DFT results

rock-salt ZrN (Fm-3m), -2% biaxial strain in the (001) plane; CHGNet 0.3.0 (machine-learned potential) (remark: without LO-TO splitting); top optical phonon: 313 cm⁻¹
rock-salt CaSe (Fm-3m), +2% biaxial strain in the (001) plane; r²SCAN+rVV10; volume: 27 Å³ per atom